Calculated properties

Compound & Symmetry & Theory & Result \\
\hline
tetragonal FeCo$_{2}$Pt & P4/mmm, no. 123 & DFT (PBEsol) & density 12.85 g cm⁻³; average nearest-neighbour interatomic distance 2.562 Å; lattice parameter a 3.631 Å; c-axis lattice parameter 3.616 Å; ⟨d⟩ from the Pt site to its 12 NNs 2.564 Å \\
C6H6N4O2 & P-1 & HSE06+D3(BJ) & calculated E$_{g}$ 3.89 eV \\